{"formula": "K2Li3AgV2O8", "sg": "P-4", "xc": "PBEsol", "formation energy referenced to the I-42m phases of KAg2VO4 and KLi2VO4 [meV atom⁻¹]": -3.485}